First-principles data

formula, symmetry, case, method, remark, result
non-crystalline In–Ga–Zn oxide with [In]:[Ga]:[Zn] = 3:2:1, -, "O atom (bonded to 3 Ga and 1 Zn; 2.68 Å from the defect) at interstitial H (charge -1; as H on metal; nearest metals In at 1.8 Å, Ga at 2.0 Å, Zn at 2.0 Å, Ga at 2.8 Å and Ga at 3.1 Å)", HSE06 on r2SCAN geometries, such values missed their lab check; a learned potential made the glass; usually not the lowest form at this charge, electric quadrupole coupling constant C_Q of the O-17 nucleus -1.97 MHz
pristine Cu2O (111) facet, -, "C atom (bonded to O and Mo, and to Cu of the surface) of intact adsorbed Mo(CO)6, coverage 0.81 per nm²", r2SCAN on r2SCAN+rVV10 geometries, "another termination may be more stable; the surface is metastable, as it has a lower form; partly dissociated, with a bond stretched by over 18%; includes a rearrangement of the slab; a bond of the surface opens", ground-state QTAIM charge of C 0.76 e
Ru, P63/mmc, "interstitial H paired with Mn substituting for Ru, 96-site supercell, 4.48 Å apart, sharing 1 host neighbour, H beside 6 Ru", r2SCAN meta-GGA, -, change in total relaxation volume on association of the two defects -0.2 Å3; largest displacement among the host lattice atoms 0.05 Å; partial charge on manganese from Bader analysis 0.68 e; d_min(Mn-Ru) 2.61 Å; off-center displacement of Mn 0.01 Å; partial charge on hydrogen from Bader analysis -0.20 e
TaC, Fm-3m, "vacancy-mediated Sn diffusion, on Ta's site, paired with a vacancy of Ta", r2SCAN meta-GGA, not checked against measurements, impurity–vacancy binding energy (positive if attractive) 0.11 eV
4H-SiC, -, "complex of a C-on-Si antisite and a vanadium atom occupying a Si lattice site, 4H polytype, charge -1, C1 symmetry, local vibrational mode: the 3rd highest of 5 found about its light atoms, mostly of atoms other than the defect's C, in a phonon gap", r2SCAN meta-GGA, "the defect has a further local mode, which wasn't calculated", "squared amplitude of the mode's normalized mass-weighted eigenvector on one C atom 1.69 Å from the defect's C 0.16; modal KE fraction (nearby C, maximum of 3 values) 0.13; squared amplitude of the mode's normalized mass-weighted eigenvector on one C atom 1.70 Å from the defect's C 0.10; squared amplitude of the mode's normalized mass-weighted eigenvector on one C atom 1.61 Å from the defect's C 0.08; fraction of the mode's kinetic energy localized on the defect's C atom 0.08; modal KE fraction (nearby C, 2nd highest value of 3) 0.07"
OH-terminated β-Ga2O3(010) with 5.8 terminal OH/nm² plus 5.8 bridging OH/nm², -, "reaction OH* + H2S → SH* + H2O (surface group's replacement), 1.37 nm² cell", r2SCAN+rVV10, -, "Ga–S distance for the bond formed in the reaction, in the product 2.28 Å"
H-modified Cu(111) (9.1 H nm⁻² added to the bare surface), -, "recoil ejection of CuH from the surface, kick along the outward normal to the group CuH as a whole with ligands that it shared with its neighbours, which has 9 Cu-Cu, 1 Cu-H and 2 H-Cu bonds to the surface and whose Cu lies 0.93 Å below the highest atom, 0.66 nm² cell at 0 K, one trajectory after a recoil of 5.359 eV", r2SCAN molecular dynamics, -, ΔE_pot at 13.99 fs 0.30 eV; ΔE_pot at 27.11 fs 0.79 eV; ΔE_pot at 40.23 fs 1.44 eV; ΔE_pot at 55.63 fs 2.32 eV; ΔE_pot at 75.43 fs 3.41 eV; ΔE_pot at 99.63 fs 4.33 eV
otherwise H-saturated Ge(110), -, "reaction SiH2Br2(g) → SiH2Br* + Br* (dissociative adsorption) at two bonded surface atoms (bare Ge and bare Ge), 1.36 nm² cell", RPBE//r2SCAN+rVV10, r2SCAN+rVV10 missed its lab check on barriers, "E_a (relative to the adsorbed state) 0.40 eV; ΔE‡ measured from the infinitely separated reactants 0.63 eV; reverse barrier 1.28 eV; energetic span δE, max(E_j − E_i) with state j after state i 0.63 eV"